Within optPBE-vdW, Co3Zn2Sn intermetallic [#164] is found to have a near-Fermi-level density of states (DOS, window half-width ≈ 0.2 eV) of 0.498 states/eV per atom. RuCuZn2 intermetallic [#225] was studied in vdW-DF3-opt2, where its near-Fermi-level density of states (DOS, window half-width ≈ 0.2 eV) equals 0.302 states/eV per atom and its mean Fermi speed equals 6.198 10⁵ m/s. Within DFT (LDA), D019 InTi3 (ε_[1-100] = +1%, uniaxial) is found to have a near-Fermi-level density of states (DOS, window half-width ≈ 0.2 eV) of 1.061 states/eV per atom. Sc3Ru2Ga [P4/mmm] (-1% biaxial strain in the (001) plane) was studied in TM, where its near-Fermi-level density of states (DOS, window half-width ≈ 0.2 eV) equals 0.489 states/eV per atom, its total energy per atom referenced to zero strain equals 2.443 meV/atom and its half-trace of the in-plane stress tensor (compression negative) equals -2.264 GPa. Within LDA (VWN), MgRh4CoGa2 [P4/mmm] (+3.6% shear strain between [001] and [110]) is found to have a near-Fermi-level density of states (DOS, window half-width ≈ 0.2 eV) of 0.832 states/eV per atom, a degree of spin polarisation around E_F of -57.17 % and a largest local spin magnetic moment μ_spin of 1.946 Bohr magnetons. 1T-NbTe2 [P-3m1] (-0.8% uniaxial strain along [11-20]) was studied in r2SCAN+D3(BJ), where its near-Fermi-level density of states (DOS, window half-width ≈ 0.2 eV) equals 0.614 states/eV per atom, its mean Fermi speed equals 4.667 10⁵ m/s, its total energy per atom referenced to zero strain equals 0.509 meV/atom and its uniaxial stress σ (positive in tension) equals -0.757 GPa. Within rSCAN, ZnNbF6 (zinc niobium fluoride) [#225] (remark: doubtful: the average over energy may be far from the value at the Fermi level itself, and can even change the other way) is found to have a near-Fermi-level density of states (DOS, window half-width ≈ 0.2 eV) of 1.860 states/eV per atom. D019 Co3W (ε_biax = +1.6% in the (10-10) plane) was studied in DFT-HSE06, where its near-Fermi-level density of states (DOS, window half-width ≈ 0.2 eV) equals 0.407 states/eV per atom, its degree of spin polarisation around E_F equals 57.64 % and its largest local spin magnetic moment μ_spin equals 1.498 Bohr magnetons. 2H-TaS2 [P63/mmc] (+0.5% biaxial strain in the (0001) plane) was studied in r2SCAN+D3(BJ)-ATM, where its near-Fermi-level density of states (DOS, window half-width ≈ 0.2 eV) equals 0.776 states/eV per atom, its total energy per atom referenced to zero strain equals 0.948 meV/atom and its half-trace of the in-plane stress tensor (compression negative) equals 1.381 GPa. Within DFT-PBEsol, antiperovskite La3InN [Pm-3m] (+3% biaxial strain in the (001) plane) is found to have a near-Fermi-level density of states (DOS, window half-width ≈ 0.2 eV) of 0.536 states/eV per atom, a total energy per atom referenced to zero strain of 21.06 meV/atom and a half-trace of the in-plane stress tensor (compression negative) of 4.131 GPa. Ir7Ni intermetallic [#225] (ε_[110] = +3%, uniaxial) was studied in DFT-r2SCAN, where its near-Fermi-level density of states (DOS, window half-width ≈ 0.2 eV) equals 0.837 states/eV per atom, its degree of spin polarisation around E_F equals -10.00 % and its largest local spin magnetic moment μ_spin equals 1.101 Bohr magnetons. Within AM05, BaTl4Sb2 (barium thallium antimonide) [#12] is found to have a near-Fermi-level density of states (DOS, window half-width ≈ 0.2 eV) of 0.404 states/eV per atom. Within DFT-r2SCAN, Ni3AgIn5 intermetallic [#119] is found to have a near-Fermi-level density of states (DOS, window half-width ≈ 0.2 eV) of 0.485 states/eV per atom. Within DFT-PBEsol, Nb4Cu3Rh [Pmmm] is found to have a near-Fermi-level density of states (DOS, window half-width ≈ 0.2 eV) of 0.764 states/eV per atom, a G_H of 62.03 GPa, a modulus of elasticity (Hill average) of 168.3 GPa, a Poisson's ratio (Voigt–Reuss–Hill average) of 0.357, an aggregate compressional wave velocity V_P of 5.437 km/s and a transverse sound velocity v_t of the polycrystalline aggregate of 2.567 km/s. NiAu2Sn4 intermetallic [#166] was studied in HSE12s, where its near-Fermi-level density of states (DOS, window half-width ≈ 0.2 eV) equals 0.353 states/eV per atom. Within MS-PBEl, Mo2Cr3C2 [C2/m] (+2.4% uniaxial strain along [100], other dimensions held) (remark: doubtful: the average over energy may be far from the value at the Fermi level itself, and can even change the other way) is found to have a near-Fermi-level density of states (DOS, window half-width ≈ 0.2 eV) of 0.650 states/eV per atom.